Simulation summary

crystal	space group	functional	result
HoLa2S6Tl3	C2/m	r²SCAN+rVV10	electron mass (at 6° from the normal to the bc plane) 0.65 m_e; electron mass (along b) 0.97 m_e; electron mass (at 6° from c) 1.8 m_e
AlTi3Zn	Cmcm	r2SCAN	nearest neighbours (Ti–Ti) 2.75 Å; nearest neighbours (Zn–Al) 2.75 Å
Ge2MgNa4Se6	C2	r2SCAN	elastic constant (C46) 2.5 GPa
CaZnCo2F8	Cmmm	r²SCAN+U	calculated least direct gap 4.01 eV